At the TM level, Ni7Nb (space group P-6m2) shows a density of states within about 0.4 eV of the Fermi level of 1.445 states/eV per atom. According to DFT-PBEsol, CdZnCa4N4 (space group Cmmm) has a bulk modulus of 85 GPa. According to r2SCAN+D3(BJ)-ATM, Zn on the Hg site (Zn_Hg) (site 3 of 5) in Hg5CdTe6 (space group P1) (1 in 10) has a substitution energy of -0.6 eV. According to vdW-DF2, a neutral Zr vacancy (next to 5 Ge, 5 Ti and 5 Zr) in Zr5Ti5Ge6 (space group Amm2) (32-atom cell, from the pure elements) (remark: doubtful: it includes the strain energy of another functional's geometry) has a formation energy of 2.1 eV. According to mBEEF, an isolated sheet of HgTeCl (space group P-1) (1 layer) (remark: doubtful: it includes the strain energy of another functional's geometry) has a formation energy of -0.4 eV per atom. According to hybrid DFT (HSE06), AlNiTa4 (space group P4/mcc) has a density of states within about 0.4 eV of the Fermi level of 0.501 states/eV per atom. At the DFT (r2SCAN) level, InAl2As3 (space group Cmc21) shows a longitudinal speed of sound in a polycrystal of 5.211 km/s, a transverse speed of sound in a polycrystal of 2.933 km/s and an elastic Debye temperature of 334.3 K. According to hybrid DFT (HSE06), the (110) Al2Au7Mg surface (space group I4/mmm) (6.4 Å film) has a work function of 4.7 eV. At the MACE-MPA-0 (machine-learned potential) level, Ni4IrSc5 (space group P4/mmm) shows a shear modulus (Hill average) of 48.58 GPa, a Young's modulus (Hill average) of 128.1 GPa, an elastic constant C11 of 192.0 GPa, an elastic constant C12 of 80.74 GPa, an elastic constant C13 of 82.08 GPa and an elastic constant C33 of 186.1 GPa. At the hybrid DFT (HSE06) level, the (001) Ti2Ge surface (space group I4/mmm) (14.3 Å film) shows a work function of 3.7 eV. According to DFT-PBEsol, Cu7Ni3 (space group C2/m) has a density of states within about 0.2 eV of the Fermi level of 0.622 states/eV per atom, a shear modulus (Hill average) of 67.67 GPa, a Young's modulus (Hill average) of 181.2 GPa, a Poisson's ratio (Hill average) of 0.339, a longitudinal speed of sound in a polycrystal of 5.437 km/s and a transverse speed of sound in a polycrystal of 2.683 km/s. At the hybrid DFT (HSE06) level, the (010) Ta2Se3 surface (space group P21/m) (10.1 Å film) (remark: doubtful: it includes the strain energy of another functional's geometry) shows a surface energy of 0.7 J/m². At the PET-OMat-S (machine-learned potential) level, Hg on the In site (Hg_In) (12-fold site) in In5MnLa (space group P4/mmm) (1 in 20) shows a substitution energy of 0.1 eV. At the DFT-PBEsol level, the (010) Hg4CdSeTe4 surface (space group Imm2) (4.6 Å film) shows a surface energy of 0.2 J/m². According to DFT-PBEsol, the (101) GaAuSr4 surface (space group P4/mmm) (11.1 Å film) has a surface energy of 0.7 J/m². At the DFT (r2SCAN) level, Sn on the Bi site (Sn_Bi) in Bi2HgRb2Cs2 (space group R-3m) (1 in 8) shows a calculated widest gap near the Fermi level of 0.298 eV and a calculated gap between filled and empty levels of 0.000 eV.